Computed values

With r²SCAN shifted to the HSE06 gap, we obtain for MgB9N (space group R-3m) a refractive index in the long-wavelength limit of 2.63, an electronic contribution to the dielectric constant of 6.92, a refractive index at 589 nm of 2.75, a static electronic birefringence of 0.083, a refractive-index anisotropy at 589 nm of 0.107 and a direct absorption onset at α = 1 μm⁻¹ of 3.04 eV.
With r²SCAN shifted to the HSE06 gap, we obtain for AgSc5S8 (space group F-43m) a refractive index in the long-wavelength limit of 2.52, an electronic contribution to the dielectric constant of 6.34, a refractive index at 589 nm of 2.73, a direct absorption onset at α = 1 μm⁻¹ of 2.66 eV, a calculated absorption onset relative to the band gap of 0.25 eV and a direct absorption onset at α = 10 μm⁻¹ of 3.41 eV.